{"compound": "LuRu2Si2", "space_group": "I4/mmm", "method": "SevenNet-0 (machine-learned potential)", "E_form [eV atom⁻¹]": -0.9}
{"compound": "D022 Al3Nb", "space_group": "I4/mmm", "system": "+2% strain applied along the [110] axis", "method": "r²SCAN", "remark": "doubtful", "electron-phonon coupling strength λ": 0.078, "electron mean free path at 300 K [nm]": 47.77}